HSE06 run on N vacancy near the interface of SiO2 on Si3N4 (model 2), 2.2 Å into the amorphous Si3N4 from interface 2, at a site bonded to 3 Si (remark: one site in one model; a metastable level; the glass itself may hold the carrier; the defect moves or rebonds away from this site; this method missed its lab check) finished: -2/-3 CTL referenced to the VBM of amorphous Si3N4 = 4.02 eV, E_CBM(a-Si3N4) − ε(-2/-3) = 0.42 eV, -2/-3 CTL referenced to the VBM of amorphous SiO2 = 6.64 eV, E_CBM(a-SiO2) − ε(-2/-3) = 0.83 eV